Crystal & System & Theory & Remark & Isotropic hyperfine parameter a(⁶⁹Ga) [MHz] & Anisotropic part (A∥ − a$_{iso}$)/2 of the ⁶⁹Ga hyperfine interaction [MHz] \\
\hline
wurtzite GaN & Rh-on-Ga substitution (Rh$_{\mathrm{Ga}}$), charge 0, spin 1, about C3v symmetry, nucleus: Ga with 4 N at 1.94 to 1.96 Å, 3.15 Å from the atom with the most spin, mean of 3 alike & HSE06 hybrid DFT & the isotropic part lacks core polarization & -12.2 & 0.60 \\